Computed values

2H-MoS2 (space group P63/mmc), O on S's site next to interstitial H, 2H polytype, at the measured lattice, charge +1, C3v symmetry, local vibrational mode: the highest of 3, mainly a stretch of O-H by RPBE => harmonic vibrational frequency 3548 cm^-1
the reaction CoO(iPr-amd)* → Co(iPr-amd)* + O* on Co(0001), iPr-amd: N,N'-diisopropylacetamidinate by RPBE//rev-vdW-DF2 (remark: this method puts whole depositions too far uphill) => reaction energy at infinite separation of the adsorbed species 0.15 eV
AlF3* on Al-terminated Al3Ti(110) by RPBE//rev-vdW-DF2 (remark: the same calculation in rev-vdW-DF2 missed its lab check) => binding energy to the surface (negative if bound) -1.58 eV, formation energy, ΔE_form, using solid Al, HF gas and H2 gas as references -5.09 eV
amorphous SiO2 with 4.1 F per nm², reaction BuSH → SBu* + H* (by S-H scission, opening one of the surface's Si-O bonds; BuSH = butanethiol), 1.45 nm² cell by ωB97M-V//r2SCAN+rVV10 (remark: not checked against measurements; one patch of a glass that a learned potential made; the slab has a lower form) => reaction energy with the products still adsorbed, referenced to the separated reactants -0.20 eV